* dimerized Si(100)-(2×1) with one terminal Si-H bond per dimer atom, etch step Br2(g) → Br (held as an anion, near the surface but with no covalent bond to it) + Br (on a further Si and a further Si), with the surface's Si-Si parted (the first reaction of Br2 near the Si-Si back bond of (*Si)2(*SiH)SiBr), 1.18 nm² cell: r²SCAN+rVV10 (remark: its k-points omit Γ, so the gap may be too wide) calculated pre-reaction bandgap of the thin slab with surface states 1.67 eV, calculated transition-state bandgap of the thin slab with surface states 1.32 eV, calculated gap between the highest occupied and lowest unoccupied levels of the thin slab with adsorbed products, including surface states 1.29 eV
* single adsorbed Ag atom on θ-TaN(0001) bearing a full NH layer at the next N positions: transition-state theory on rev-vdW-DF2 (remark: the same calculation in r2SCAN+rVV10 missed its lab check on barriers; an idealized termination; the prefactor is assumed, and may be tenfold off; only a scale, as the barrier is under 3 kT) hop frequency per pathway in the easiest direction at 25 °C 3.2e+12 s⁻¹, hop frequency per pathway in the easiest direction at 100 °C 4.6e+12 s⁻¹, hop frequency per pathway in the easiest direction at 250 °C 7.5e+12 s⁻¹, hop frequency per pathway in the easiest direction at 400 °C 1e+13 s⁻¹
* amorphous SiO2 surface at a coverage of 4.1 OH per nm², surface Si atom (bonded to 3 O, and to F of the adsorbate; level with the adsorbate-free surface's top heavy atom) beside adsorbed atomic F, coverage 0.69 per nm²: r²SCAN ΔSCF on r²SCAN+rVV10 geometries (remark: its lab check passed, but had no case like this; one small patch, and a learned potential made the glass; the surface is metastable, as it has a lower form; a bond of the surface opens) binding energy Eb of the silicon 2p3/2 level with respect to the vacuum level of the surface without adsorbates (calibrated to one measured line) 109.56 eV, silicon 2p3/2 core-electron binding energy shift (ΔCEBE) from the same level in the substrate 0.70 eV, initial-state contribution to the Si 2p3/2 core-level shift relative to the substrate peak 0.18 eV, final-state contribution to the Si 2p3/2 core-level shift relative to the substrate peak 0.52 eV
* polar orthorhombic Hf0.5Zr0.5O2 (space group Pca2_1) with 12.5% of the cations replaced by Y and 6.25% of the anions replaced by F, stress-free, one quasi-random Hf14Zr14Y4O60F4 cell: DFT-PBEsol (remark: not checked against measurements) lattice parameter a 5.276 Å, b-axis lattice parameter 5.076 Å, unit-cell dimension along the c axis 5.108 Å
* zinc-blende GaP, Tc on Ga's site, charge -1, spin 1/2, about C3v symmetry, nucleus: Tc with 4 P at 2.29 to 2.33 Å, part of the defect and with the most spin: PBEsol on HSE06 geometries (remark: not checked against measurements) quadrupole coupling constant CQ of ⁹⁹Tc 35.3 MHz
* β-Si3N4(0001) with 6.0 NH2 and 6.0 NH per nm², then modified (NH2 replaced by F: 0.7 per nm²), recoil ejection of SiF from the surface, kick along the outward normal to the group SiF as a whole, which has 3 Si-N bonds to the surface and whose Si lies 2.32 Å below the highest atom, 1.50 nm² cell at 0 K: r²SCAN molecular dynamics (remark: not checked against measurements; a weaker kick already tears the group apart; the threshold for a recoil of one of its atoms alone could be quite different) threshold recoil energy 21.2 eV, ratio of threshold recoil energy to frozen-atom removal energy 1.61
* monoclinic HfO2 (space group P2_1/c, monoclinic), Ti–C defect pair (Ti_{Hf}–C_{O}), charge -1, spin 1/2, on the O site with 4 Hf at a mean 2.20 Å, about C1 symmetry, nucleus: Ti with 6 O at 1.93 to 2.36 Å and 1 C at 1.98 Å, part of the defect, 1.98 Å from the atom with the most spin: PBEsol on HSE06 geometries (remark: this charge is never the stable one) ∫(ρ↑ − ρ↓) dV over the atom's Voronoi cell -0.011 electrons
* zincblende GaAs (space group F-43m, cubic), Si–Cu defect pair (Si_{Ga}–Cu_{Ga}), in its lowest form at each charge: hybrid DFT (HSE06) relaxation volume ΔV_rel of the 0 charge state -8.6 Å^3, min. slope of formation energy vs. (001) biaxial tensile strain across orientational variants of the defect, charge 0 30 meV/%, upper bound over defect orientations of the formation energy change per unit tensile biaxial strain in the (001) plane, defect charge 0 72 meV/%, strain derivative of the defect formation energy for uniaxial stress along [110] (tensile strain positive), charge state 0, minimum over defect orientations 1 meV/%, rate of change of the formation energy with uniaxial-stress tensile strain along [110], q = 0, highest value over orientations 70 meV/%
* bulkward diffusion of N at C54-phase TiSi2(131) (Si/Ti termination), axes a < b < c, the most weakly bound atom of an adsorbed layer of 5.4 N atoms/nm² (4 per cell), with the others left on the surface, from its most stable site on the surface to that up to 2.15 Å deep: BEEF-vdW + harmonic transition-state theory on rescaled rev-vdW-DF2 geometries and vibrations (remark: not checked against measurements; a lower route may have been missed) log₁₀ k (T = 200 °C, k in s⁻¹) 0.9, log₁₀ k (T = 300 °C, k in s⁻¹) 3.1, log₁₀ k (T = 400 °C, k in s⁻¹) 4.5
* H-terminated Si0.5Ge0.5(100)-(2×1), one H per dimer atom, with added O at 3.3 nm⁻², recoil ejection of SiHO from the surface, kick along the outward normal to the group SiHO as a whole with ligands that it shared with its neighbours, which has 1 Si-Ge, 1 Si-O and 1 O-Si bonds to the surface and whose Si lies 1.36 Å below the highest atom, 1.22 nm² cell at 0 K: DFT (r2SCAN) Si–Ge bond length to the surface before the recoil 2.44 Å, Si–O bond length to the surface before the recoil 1.62 Å, O–Si bond length to the surface before the recoil 1.64 Å, Si-H bond length within the group before the kick 1.48 Å, Si-O bond length within the group before the kick 1.64 Å, summed Bader atomic charges of the moiety before the momentum kick 0.14 e
* clean (110) surface of InP, O atom (bonded to C, and to In of the surface; accepting an H bond from O) of intact adsorbed hexafluoroacetylacetone (enol), coverage 0.68 per nm²: r²SCAN+rVV10 bonded O–C distance 1.31 Å, bond length between adsorbate O and surface In 2.15 Å, r(H···A) as hydrogen-bond acceptor from O–H 1.65 Å, height above the topmost non-hydrogen atom of the adsorbate-free surface 1.3 Å
* amorphous In-Ga oxide (In:Ga = 2:1), O atom (bonded to 3 In and 1 Ga at 1.93 to 2.28 Å), defect-free, quenched sample 7: LAK on r²SCAN geometries (remark: such values missed their lab check; a learned potential made the glass) ¹⁷O quadrupole coupling constant (C_Q) 3.11 MHz
* hexagonal GeO2, H interstitial defect (H_{i}), net spin 1 μB at charge 0 and 0 μB at charge -1: r²SCAN + one-dimensional multiphonon theory with HSE06 coupling (remark: one charge is never the lowest (negative U); one vibration describes it poorly; from an extrapolated curve; other routes probably dominate; depends on where the coupling is taken; such values missed their lab check badly, and real capture can be far faster) direct NMP hole capture cross section, 300 K, charge state -1 3.3e-15 cm²
* CoSi2 (space group Fm-3m), cleavage through a sheet of Ge on Si sites in the (111) plane, fluorite-type structure, 2.05 Ge per nm² or 1 per 4 primitive cells of the plane, neutral cell, cut between atomic planes 1.53 Å apart, with Si outermost on both sides: DFT (r2SCAN) energy per unit area to pull the two half-crystals rigidly apart by 2.2 Å 3.063 J/m^2, ideal work of separation (rigid, fully separated) 3.237 J/m^2
* amorphous In-Ga-O with In:Ga = 3:1, In atom (with a share of the trapped electrons; neighbours O at 2.23, 2.27, 2.32, 2.35 and 2.39 Å; nearest metal In at 2.86 Å; 1.78 Å from the defect) at an O vacancy with one H 3.2 Å away (charge -1; as H on metal; the missing O was bonded to 4 In; the metals nearest to the vacant site are In at 1.8 Å, In at 1.8 Å, In at 2.4 Å, In at 3.8 Å and In at 3.8 Å): DFT (r2SCAN) (remark: such values missed their lab check, which had only other elements; a learned potential made the glass; metals trap two of the electrons, and in HSE06 such forms are almost never as stable as charge +1) C_Q (e²qQ/h) of ¹¹⁵In -154 MHz, EFG asymmetry parameter η 0.77
* bare Pt(111) surface, O atom (bonded to H and C, and to Pt of the surface) of intact adsorbed MeOH, coverage 0.94 per nm²: RPBE ΔSCF on r²SCAN+rVV10 geometries (remark: not checked against measurements) core-level O 1s binding-energy shift (relative to O bonded to H and C in gaseous MeOH, after adding the adsorbate-free surface's work function) -1.00 eV
* BN (space group F-43m), B on N's site, charge +1, spin 1/2, about Cs symmetry, nucleus: B with 3 N at 1.52 to 1.54 Å and 1 B at 1.73 Å, 1.73 Å from the atom with the most spin: r²SCAN on HSE06 geometries (remark: the ground state is unsure) nuclear quadrupole coupling constant of ¹¹B 0.74 MHz, ∫(ρ↑ − ρ↓) dV over the atom's Voronoi cell 0.215 electrons
* amorphous 2:1:1 indium-gallium-zinc oxide, In atom (bonded to 5 O; 3.22 Å from the defect) at an O vacancy holding one H (charge -1; as H on metal; the missing O was bonded to 1 In, 2 Ga and 1 Zn; nearest metals Ga at 1.6 Å, Ga at 1.6 Å, Zn at 2.1 Å, In at 2.1 Å and In at 3.7 Å): DFT (r2SCAN) (remark: such values missed their lab check, which had only other elements; a learned potential made the glass; it may ionize in a larger cell; metals trap two of the electrons, and in HSE06 such forms are almost never as stable as charge +1) C_Q (e²qQ/h) of ¹¹⁵In -158 MHz, EFG asymmetry parameter η 0.60
* interstitial Ti atom in Si-rich hydrogenated amorphous silicon nitride (a-SiN:H) containing 13 at.% H, charge +3, Fermi level at mid-gap, mean over cells' lowest sites: DFT (r2SCAN) (remark: not checked against measurements; the glass is a bond-switching model; the guest binds to a flaw of the glass in some cells) solution energy referenced to bulk Ti 3.61 eV, formation energy with μ_Ti set to the energy of an isolated Ti atom -1.03 eV
* monoclinic ZrO2 (space group P21/c), Hf on Zr's site next to Ti on Zr's site, charge -2, spin 1, about C1 symmetry, nucleus: Zr with 7 O at 1.98 to 2.32 Å, 3.93 Å from the atom with the most spin: PBEsol on HSE06 geometries (remark: hardly checked against measurements for such a metal; the isotropic part lacks core polarization) ⁹¹Zr anisotropic hyperfine coupling constant b (A∥ = a + 2b) 0.61 MHz
* bixbyite Y2O3, vacancy–Be defect pair (Va_{Y}–Be_{Y}), in the lowest form on its migration path: DFT (r2SCAN) (remark: the pair may not be bound; a rival form or path lies close; not checked against measurements) lowest eigenvalue of the elastic dipole tensor in charge state -4, with the Fermi level at the VBM (positive for lattice expansion) -1.4 eV, intermediate principal value of the elastic dipole tensor (positive = expansive) for charge state -4, Fermi level at the VBM 4.4 eV, largest principal elastic dipole component, q = -4, Fermi level referenced to and set at the VBM (positive sign for lattice dilation) 22.6 eV
* S-site-doped 2H-MoS2 (P63/mmc) with an atomic ratio Sb/(S + Sb) of 2.08% (7.7×10²⁰ cm⁻³), bulk layered crystal, periodic array of neutral dopants, at the undoped r2SCAN+rVV10 lattice, no spin-orbit coupling: LAK on r²SCAN+rVV10 geometries (remark: not checked against measurements) calculated Eg (undoped host) 1.080 eV
* gaseous MoCl(NCMe)2, name: bis(acetonitrile)chloromolybdenum: CCSD(T)//ωB97X-D3(BJ) (remark: not checked against measurements; a large triples correction) adiabatic ionisation energy to the rearranged cation 6.75 eV
* α-GaN, F–Ca defect pair (F_{N}–Ca_{Ga}), charge +1, atom: N with 3 Ga at 1.89 to 1.90 Å and 1 Ca at 2.21 Å, 2.2 Å from the defect: PBEsol ΔSCF on r²SCAN geometries (remark: such values missed their lab check) N 1s BE shift vs. pristine crystal -0.56 eV